Simulation summary

Sb2Te3 (antimony telluride), two-dimensional (2D) nanosheet, two layers, turned 180°, Te over Sb
functional: MACE-MPA-0+D3(BJ) (machine-learned potential)
binding energy of the two layers: 0.475 J/m²

Bi2Te3, sheet, two layers, parallel, Te over Bi
functional: SevenNet-0+D3(BJ) (machine-learned potential)
binding energy of the two layers: 0.369 J/m²

GaInSeTe, two-dimensional (2D) nanosheet, two layers, turned 180°, Te over Se
functional: MACE-MPA-0+D3(BJ) (machine-learned potential)
binding energy of the two layers: 0.187 J/m²

BiSbSe3, sheet, two layers, parallel, Se over Sb
functional: PET-OMat-S+D3(BJ) (machine-learned potential)
binding energy of the two layers: 0.342 J/m²

C (carbon), two-dimensional (2D) nanosheet, two layers, parallel, C over a hollow
functional: HSE06
remark: doubtful: it includes the strain energy of another functional's geometry
binding energy of the two layers: -0.030 J/m²

Sb2Se2Te, two-dimensional (2D) nanosheet, two layers, parallel, Se over Te
functional: PBE+D3(BJ)
binding energy of the two layers: 0.247 J/m²

ZrSSe, two-dimensional (2D) nanosheet, two layers, parallel, Se over Se
functional: LDA
binding energy of the two layers: 0.220 J/m²

WS2 (tungsten disulfide), two-dimensional (2D) nanosheet, two layers, turned 180°, S over S
functional: rev-vdW-DF2
binding energy of the two layers: 0.236 J/m²

Al2SeS, sheet, two layers, turned 180°, Se over S
functional: SevenNet-l3i5+D3(BJ) (machine-learned potential)
binding energy of the two layers: 0.152 J/m²

MoSeTe, two-dimensional (2D) nanosheet, two layers, parallel, Se over Te
functional: LDA
binding energy of the two layers: 0.090 J/m²

LuLaGeI2, two-dimensional (2D) nanosheet, two layers, parallel, I over Lu
functional: PBE+D3(BJ)
binding energy of the two layers: 0.248 J/m²

Cd2AsBr, two-dimensional (2D) nanosheet, two layers, turned 180°, Cd over Br
functional: PBE+D3(BJ)
binding energy of the two layers: 0.270 J/m²